DFT-PBE predicts that the (100) facet of tetragonal WPt$_{3}$ [No. 139] (3.9 Å film) has a surface formation energy of 2.02 J/m^2.
SevenNet-l3i5 (machine-learned potential) gives the (11-20) facet of rhombohedral Al$_{5}$P$_{2}$As$_{3}$ [No. 160] (6.0 Å film) a surface formation energy of 0.78 J/m^2.
DFT-PBEsol predicts that the (111) surface of NiAs2 [Fm-3m] (6.7 Å film) has a surface formation energy of 0.69 J/m^2.
DFT-PBEsol predicts that the (10-10) facet of B4 magnesium selenide (7.3 Å film) has a surface formation energy of 0.45 J/m^2.
SCAN gives the (110) surface of orthorhombic tridymite (SiO2) [C2221] (4.4 Å film) (remark: doubtful: it includes the strain energy of another functional's geometry) a surface formation energy of 0.66 J/m^2. Measurements on SiO2 (amorphous) find a mean surface energy of 0.259 J/m² (296 K, surface enthalpy, dried precipitated silica gel, heat of solution calorimetry).
DFT-PBE predicts that the (111) surface of K2S [Fm-3m] (17.0 Å film) (remark: doubtful: it includes the strain energy of another functional's geometry) has a surface formation energy of 0.17 J/m^2.
DFT-PBE predicts that the (0001) facet of hcp copper (12.5 Å film) (remark: doubtful: it includes the strain energy of another functional's geometry) has a surface formation energy of 1.27 J/m^2. Measurements on Cu (Fm-3m) find a mean surface energy of 1.67 J/m² (solid-vapour, used for boundary data at 1065 C).
WC gives the (100) facet of MoSi2-type FeAl$_{2}$ (8.9 Å film) (remark: doubtful: it includes the strain energy of another functional's geometry) a surface formation energy of 2.74 J/m^2.
PET-MAD-S 1.6 (machine-learned potential) gives the (010) surface of GaAlN2 [Pmc21] (5.4 Å film) a surface formation energy of 1.74 J/m^2.
DFT-PBE predicts that the (11-20) facet of hexagonal LaAgCu [No. 187] (4.6 Å film) has a surface formation energy of 0.95 J/m^2.
DFT (r2SCAN) gives the (100) facet of monoclinic Ti$_{3}$Ta$_{2}$NbC$_{6}$ [No. 12] (9.3 Å film) (remark: doubtful: it includes the strain energy of another functional's geometry) a surface formation energy of 3.76 J/m^2.
EAM (force field) predicts that the (001) surface of TaMo2 [Cmcm] (4.5 Å film) has a surface formation energy of 2.16 J/m^2.